DFT results

At the r2SCAN level, an In atom (bonded to 5 O; 3.83 Å from the defect) at an O vacancy holding one H (charge +1; as H on metal; the missing O was bonded to 1 In and 2 Zn; nearest metals Zn at 1.9 Å, In at 2.0 Å, Zn at 2.0 Å, In at 3.2 Å and Zn at 3.3 Å) in amorphous InZnO_x (In/Zn = 1/2) (remark: such values missed their lab check, which had only other elements; a learned potential made the glass) shows a C_Q (e²qQ/h) of ¹¹⁵In of -194 MHz and an EFG asymmetry parameter η of 0.77.

At the r²SCAN+rVV10 level, CoCp(CO)2 adsorbed on a free sheet of graphene (coverage 0.77 per nm², intact) shows a surface deformation energy of 0.00 eV, a molecular deformation energy on adsorption of 0.00 eV, an interaction energy of the deformed adsorbate and surface of -0.53 eV and a nonlocal dispersion contribution to the adsorption energy of -0.35 eV.

At the rev-vdW-DF2 level, solid Zr(C7H7)(C5H5) (C7H7 has SMILES C1=CC=C[CH-]C=C1) (molecular crystal, space group Pnma, Z = 4) shows a ⟨Zr–C⟩ of 2.413 angstrom, a shortest C···H contact between neighbouring molecules of 2.59 angstrom, a minimum intermolecular H–H distance of 2.33 angstrom and a minimum intermolecular C–C distance of 3.60 angstrom.

At the r²SCAN+rVV10 level, Al (single atom) / free-standing 1L h-BN with tetravacancy (1 N + 3 adjacent atoms missing) (adsorbed state, relaxed) shows a QB(Al) of 2.39 e, a local magnetic moment on the Al atom from Hirshfeld partitioning of 0.00 μ_B, a M_tot of 1 μ_B, a shortest aluminum–nitrogen distance of 1.75 angstrom and a shortest aluminum–boron distance of 2.24 angstrom.

At the r²SCAN ΔSCF on r²SCAN+rVV10 geometries level, an S atom (bonded to H and C, and to Hf of the surface; donating an H bond to O) of intact adsorbed MeSH on hydroxylated (1̄11) surface of monoclinic HfO₂ with 2.3 terminal and 2.3 bridging OH groups per nm² (surface coverage 0.76 nm⁻²) (remark: not checked against measurements) shows a core-level S 2p3/2 binding-energy shift (relative to S bonded to H and C in gaseous MeSH) of -1.05 eV, an initial-state part of the S 2p3/2 shift (relative to S bonded to H and C in gaseous MeSH) of 0.67 eV and a final-state (screening) part of the S 2p3/2 shift (relative to S bonded to H and C in gaseous MeSH) of -1.72 eV.

According to rev-vdW-DF2 on r²SCAN+rVV10 geometries, an isolated Y atom on suspended graphene with a 555-777 reconstructed double vacancy (remark: not checked against measurements; an electronic state is unsure) has a trans-sheet penetration energy barrier measured from the as-landed position of 6.12 eV.

At the scalar-relativistic r²SCAN level, a free pair of neutral niobium and iodine atoms (lowest state identified, spin-unrestricted SCF) shows a net number of unpaired electrons at 0.9 Å of 0.00, a net number of unpaired electrons at 1 Å of 2, a net number of unpaired electrons at 1.1 Å of 2, a net number of unpaired electrons at 1.2 Å of 0.00, a net number of unpaired electrons at 1.3 Å of 0.00 and a net number of unpaired electrons at 1.4 Å of 2.

According to r2SCAN, V_O defect in the interface region of a-Al₂O₃ on a-SiO₂ (distance to interface 1 = 2.6 Å, in a-Al₂O₃, Al coordination number 3) (remark: one site in one model; one charge is only metastable; the glass itself may hold the carrier; not converged with the cell's size; the same calculation in HSE06 missed its lab check) has a thermodynamic charge-state transition energy (0/-2) measured from the valence band top of amorphous Al₂O₃ of 4.59 eV.

According to ωB97M-V/SMD//B3LYP-D4, Si-O bond breaking by HF(aq) in SiO₂ modeled as a Si(OH)₂F-OSiH₃ cluster (no further explicit waters, etchant at 1 mol/L, associative path) (remark: this method missed its lab check; in ωB97M-V/SMD it lies below a neighboring minimum, so is no barrier from that side; the vibrations don't confirm a saddle) has a Gibbs free energy of TS3 (Si-O bond cleavage) relative to the separated reactants at 25 °C of 20.9 kJ/mol.

According to RPBE//rev-vdW-DF2, the loss of one H atom from adsorbed Si₂H₆ to the Rh(111) surface, leaving SiH₃SiH₂* and H*, at a silicon precoverage of 9.9 atoms per nm² (supercell area of 1.01 nm²) has an Ea,rev (from separately adsorbed products) of 1.25 eV and an Ea,app (from the gas-phase reactant) of 0.48 eV.

At the RPBE//r²SCAN+rVV10 level, the reaction In* + 3 F* + 3 C2H6(g) → In vacancy + In(C2H5)3(g) + 3 HF(g) at a top In atom (originally bonded to 6 F) on (011̄2) InF₃ surface (1.17 nm² supercell) (remark: r2SCAN+rVV10 missed its lab check on which materials etch) shows an overall reaction energy per removed atom of 6.28 eV.

At the r2SCAN level, an O atom (bonded to 2 Ga and 1 Zn; 3.62 Å from the defect) at an O vacancy holding one H (charge +1; as H on metal; the missing O was bonded to 1 Ga and 2 Zn; nearest metals Ga at 1.9 Å, Zn at 2.1 Å, Zn at 2.2 Å, Zn at 3.0 Å and Ga at 3.0 Å) in amorphous InGaZnO4 of low density (5.24 g/cm³) (remark: such values missed their lab check; a learned potential made the glass; includes a lasting rearrangement of the glass) shows a ¹⁷O quadrupole coupling C_Q (eQV_zz/h) of -4.14 MHz and an EFG asymmetry parameter η of 0.87.

At the DD-RSH-CAM level, a manganese interstitial defect in alpha-alumina (space group R3̄c) shows a dNN(Mn–O) at q = +5 of 1.83 angstrom, a dNN(Mn–O) at q = +4 of 1.84 angstrom, a dNN(Mn–O) at q = +3 of 1.89 angstrom, a dNN(Mn–O) at q = +2 of 2.02 angstrom, a dNN(Mn–O) at q = +1 of 2.08 angstrom and a dNN(Mn–O) at q = -1 of 2.07 angstrom.

According to RPBE//rev-vdW-DF2, the reaction CH3N(CH2)CH3* + O* → CH3N(CH)CH3* + OH* on Ru(0001) (remark: not checked against measurements) has a reaction energy for separately adsorbed reactants and products of 0.44 eV.

According to B2GP-PLYP-D3(BJ)//ωB97X-D3(BJ), the unimolecular decomposition of GeH₃F(g) to GeH₂F(g) and H(g) (remark: not checked against measurements) has a ΔE_diss(0 K) of 3.52 eV.

At the r²SCAN+rVV10 level, a surface Al atom (bonded to 8 Al, and to O of the adsorbate; 0.3 Å above the adsorbate-free surface's top heavy atom) beside intact adsorbed acetylacetone (enol) on clean (111) surface of aluminum (surface coverage 0.91 nm⁻²) shows a lower end of the Al–Al bond-length range of 2.78 angstrom, a d_max(Al–Al) of 3.01 angstrom and an Al–O(ads) bond length of 1.81 angstrom.